ordered Mo0.5W0.5Cr5 (Pmma, No. 51) (2 + 2 superlattice) was studied in SevenNet-0 (machine-learned potential), where its mean atomic volume equals 12.4 Å³/atom.